Within PBEsol, rhombohedral Hg9(BO3)2 (R-3) is found to have a formation energy of -0.78 eV per atom.

triclinic Al2VO4(PO4) (P1) was studied in PBEsol, where its formation energy equals -2.65 eV per atom.

tetragonal Zr2Pt2GaBi (P-4m2) was studied in r²SCAN, where its formation energy equals -0.97 eV per atom.

orthorhombic LiSrPt (Pnma) was studied in r²SCAN, where its formation energy equals -0.65 eV per atom.

monoclinic Sr2YSbO6 (P2_1/c) was studied in r²SCAN, where its formation energy equals -2.94 eV per atom.

Within r²SCAN, MgGeO3 (Pmma) is found to have a formation energy of -2.27 eV per atom. In experiments on MgGeO3 (phase not stated), the formation enthalpy is -2.5046 eV/atom (298 K).

Within HSE06, rhombohedral Li4SrP2 (R-3m) is found to have a formation energy of -0.93 eV per atom.

hexagonal Cs2TlIrBr6 (P6_3mc) was studied in r²SCAN, where its formation energy equals -1.19 eV per atom.

Within PBEsol, tetragonal NaLi2PdAg2 (P4/mmm) is found to have a formation energy of -0.17 eV per atom.

Within vdW-DF-cx, monoclinic Zr3I2Br4 (Cm) is found to have a formation energy of -1.22 eV per atom.

orthorhombic Tl3PbCl5 (P2_12_12_1) was studied in r2SCAN+rVV10, where its formation energy equals -1.30 eV per atom.

ZnZrN2 (P-3m1) was studied in r2SCAN+D4, where its formation energy equals -1.15 eV per atom.

Within r²SCAN, cubic antiperovskite Mg3AsN is found to have a formation energy of -0.89 eV per atom.

rhombohedral Li2MgAl2 (R-3m) was studied in PBEsol, where its formation energy equals -0.09 eV per atom.

Within r2SCAN+rVV10, rhombohedral Li5Zn4Si4 (R3m) is found to have a formation energy of -0.21 eV per atom.

tetragonal Cs2Ti3O7 (P-42_1m) was studied in r2SCAN+rVV10, where its formation energy equals -3.01 eV per atom.

Within r2SCAN+rVV10, LiPb2Br5 (I4/mcm) is found to have a formation energy of -1.15 eV per atom.

Li4SrSb2 (R-3m) was studied in r2SCAN+rVV10, where its formation energy equals -0.91 eV per atom.

Within r2SCAN+rVV10, trigonal Y2NI2 (P-3m1) is found to have a formation energy of -1.63 eV per atom.

Within r²SCAN, tetragonal MoSiP (P4/nmm) is found to have a formation energy of -0.31 eV per atom.

Within PBEsol, Cs3PO4 (Imm2) is found to have a formation energy of -2.19 eV per atom. Experimentally, Cs3PO4 (Pnma) has a formation enthalpy of -1909 kJ/mol, or -2.473 eV/atom (298 K).

Within r²SCAN, tetragonal ZrVGe (I4/mmm) is found to have a formation energy of -0.74 eV per atom.

Within r2SCAN+rVV10, orthorhombic SrZnVO4(OH) (P2_12_12_1) is found to have a formation energy of -2.47 eV per atom.

AcGaO (R-3m) was studied in r2SCAN+rVV10, where its formation energy equals -2.28 eV per atom.